Q: What does r²SCAN+D3(BJ)-ATM give for a copper(II) tantalate(001) slab (P-1) (film 11.9 angstroms in thickness) (remark: not the ground state)?
A: The γ_surf is 1.54 J m-2.

Task: estimate the GAM result for the (101) surface of Tl2SeBr6 (I4/m) (5.9 Å film).
Answer: CBM depth below vacuum 4.46 eV

Task: estimate the DFT-r2SCAN result for PtCo3Fe3 (I4mm) (remark: doubtful: the cells may differ in a second way, such as a distortion that only some of them made, so their differences needn't come from the stated change).
Answer: average nearest-neighbor distance around Pt (CN = 12) 2.709 Å

Q: What does DFT-r2SCAN give for Si-site Sb in ZnAg2SiTe4 (I-4) (12.5% Sb substitution)?
A: The unit-cell edge length a is 6.350 Å, the lattice parameter c is 12.01 Å, the ⟨dNN⟩ (dopant site, 4-fold coordination) is 2.865 Å and the change in average atomic volume is 1.283 %.

Q: What does PET-OMat-S (machine-learned potential) give for Zn-site Fe (site 1 of 3) in Zn3Hg2Se5 (Cm) (site fraction 1/9)?
A: The substitution energy E_sub is 1.43 eV.

Task: estimate the DFT-PBEsol result for a sheet of P2WO8.
Answer: CBM depth below vacuum 7.91 eV

Task: estimate the PET-MAD-S 1.6 (machine-learned potential) result for Se-site Te in Cu3AsSe4 (I-42m) (site fraction 1/16).
Answer: substitution energy E_sub 0.33 eV

Task: estimate the HSE06+D3(BJ) result for a neutral I vacancy (site 1 of 2) in silver monoiodide (P6_3mc) (simulation box of 32 atoms) (remark: doubtful).
Answer: net spin magnetic moment per cell 0.500 μ_B and largest on-site spin moment 0.061 μ_B